Simulation summary

compound & space group & method & remark & formation energy [eV/atom] \\
\hline
orthorhombic RbNa$_2$Bi & No. 59 & vdW-DF & doubtful: it includes the strain energy of another functional's geometry & -0.48 \\